Calculated properties

DD-PBE0 gives amorphous indium gallium oxide (1:2 In:Ga) with one O replaced by N (for E_F at the conduction band minimum and ½N2 and ½O2 reservoirs, at the oxygen site formerly bound to gallium at 1.84 and 1.88 Å and indium at 2.17 Å) (remark: a learned potential made the glass; not checked against measurements, and a related check on crystals missed; one site in one model; includes a lasting rearrangement of the glass) a formation energy (charge +1) of 5.95 eV.

RPBE//rev-vdW-DF2 gives Si-terminated CoSi2(111) with an adsorbed B atom (remark: the same calculation in rev-vdW-DF2 missed its lab check) a formation energy (against BH3(g) and H2(g)) of -0.16 eV.

RPBE//rev-vdW-DF2 gives CH3CNCH3 adsorbed on the Cu (111) facet (remark: the same calculation in rev-vdW-DF2 missed its lab check) a formation energy (against CH4(g), NH3(g) and H2(g)) of 4.63 eV.

r2SCAN+rVV10//rev-vdW-DF2 predicts that SiH2N(CH3)2 adsorbed on Si-terminated MnP-type RhSi(011) (axes b < a < c) (remark: the same calculation in rev-vdW-DF2 missed its lab check) has a formation energy (against CH4(g), NH3(g), SiH4(g) and H2(g)) of -0.73 eV.

DD-PBE0 gives an interstitial O2 molecule in amorphous In-Ga-Zn oxide (In:Ga:Zn = 2:1:1) (at a site beside a void where it rests at charge 0 as a triplet O2 molecule, with O bonded to In at 2.54 Å, In at 2.57 Å, and O bonded to no metal, Fermi level at the conduction band minimum, against O2 gas) (remark: a learned potential made the glass; not checked against measurements, and a related check on crystals missed; without dispersion; one site in one model) a formation energy (charge 0) of 1.72 eV and a formation energy (charge -1) of 0.42 eV.

RPBE//rev-vdW-DF2 predicts that ring-closed C(C(CH)(CH2))CH(O)CHC(C)CHCH adsorbed on ruthenium (0001) (remark: the same calculation in rev-vdW-DF2 missed its lab check) has a formation energy (against CH4(g), H2O(g) and H2(g)) of 13.64 eV.

r2SCAN+rVV10//rev-vdW-DF2 gives SiH3SiHSiH3 adsorbed on Si-terminated TaSi2(10-12) (remark: the same calculation in rev-vdW-DF2 missed its lab check; an adsorbate has partly split; some starts fell apart, so it may be short-lived) a formation energy (against SiH4(g) and H2(g)) of -1.47 eV.

DD-PBE0 gives amorphous indium gallium oxide (2:1 In:Ga) with one O replaced by N (Fermi level at the conduction band edge, reference states ½N2 and ½O2, oxygen site with original nearest neighbors Ga (1.81 Å) and In (2.14, 2.28 Å)) (remark: a learned potential made the glass; not checked against measurements, and a related check on crystals missed; a single hole may be bound too weakly; one site in one model) a formation energy (charge 0) of 4.41 eV.

rev-vdW-DF2 predicts that ScHI2 adsorbed on Al/Sc-terminated Al3Sc(111) (remark: this method missed its lab check) has a formation energy (against Sc(s), HI(g) and H2(g)) of -5.42 eV.

HSE06 predicts that one Cl atom replacing one O atom in amorphous In-Ga-Zn oxide (In:Ga:Zn atomic ratio 5:1:6) (mean over sites, E_F = E_c, versus ½Cl2 and ½O2) (remark: a learned potential made the glass; not checked against measurements; the sites that gave a value needn't be typical; some sites trap no further electrons; some of its traps are shallow in r2SCAN, and may ionise in a larger cell) has a formation energy (charge -1) of 3.31 eV.

HSE06 predicts that amorphous indium gallium oxide (In:Ga = 1:1) with self-trapped holes forming a peroxide defect of charge +2 (E_F at the conduction band minimum, pristine-film reference, on atoms within a few Å of an O site with states at the VBM (original first shell: 1 Ga at 1.88 Å, 2 In at 2.06 and 2.08 Å)) (remark: a learned potential made the glass; not checked against measurements, and a related check on crystals missed; one site in one model) has a formation energy (charge +2) of 3.37 eV.

rev-vdW-DF2 gives CH3CHNHCH3 adsorbed on the Ir (111) facet (remark: this method missed its lab check) a formation energy (against CH4(g), NH3(g) and H2(g)) of 1.02 eV.